DFT results

Q: What does rev-vdW-DF2 give for the band of the antisymmetric Si-O stretch of O bonded to La and two Si (mixed with the Si-O stretch of O bonded to La and Si; one mode per cell) at the reacting site before the step La-O-H* + Hf(NMe2)4 → La-O-Hf(NMe2)3* + HNMe2 (earlier: LaCp3 binds at O-H and loses Cp as CpH, then H2O replaces the grafted group's Cp with OH, releasing CpH (twice)) on α-cristobalite SiO$_2$(101) with a single-silanol density of 4.9 nm⁻² (cell area 1.6 nm²) (remark: such values missed their lab check in r2SCAN+rVV10; other bonds also changed, which the equation doesn't show)?
A: The band position (harmonic approximation) is 1012 cm⁻¹.